Simulation summary

formula & space group & functional & computed band gap [eV] \\
\hline
Ba3PbCl8 & No. 139 & DFT-HSE06 & 5.49 \\
scandium oxide chloride & No. 59 & r2SCAN+D4 & 4.79 \\